First-principles data

## Al3SbO7 [R3m]
PBEsol results
V/N: 11.3 A^3/atom